clean Ru(0001), reaction RuO4 → RuO3* + O* at a full inhibitor layer of butyl(dimethylamino)dimethylsilane (bound by SiMe2(nBu)(NMe2) → SiC8H20N* + ½ H2; 1.9 per nm²), less one molecule per cell,, 1.57 nm² cell by optB88-vdW//r2SCAN+rVV10 (remark: not checked against measurements; its electronic state is in doubt) → reaction energy (from the separated reactants to the adsorbed products) -4.92 eV